Calculated properties

| Crystal | Space group | Case | Theory | Result |
|---|---|---|---|---|
| CoAl(BO3)2 | P2/c, monoclinic | - | r2SCAN meta-GGA | density 4.29 g/cm³; energy above competing phases 30 meV/atom; cohesive energy 6.19 eV/atom |
| Cs2RbSrSiS4Br | P21/c, monoclinic | temperature: 300 | r2SCAN meta-GGA | lattice thermal conductivity along c at 300 K by the Boltzmann equation in r2SCAN 0.32 W/(m K) |